P on the Si site at the Pnma NiSi(010)/Ta-terminated WC-type TaN(0001) coincidence interface, A = 1.42 nm² per solute, coincidence lattice of 5:19 surface meshes, azimuthal rotation 7.4°, TaN strained by 3.5% and -3%; DFT (PBEsol) (remark: not checked against measurements; an idealized interface, with no sites tried inside the TaN); segregation energy from a substitutional site in bulk NiSi (negative if bound) (most stable site) -0.38 eV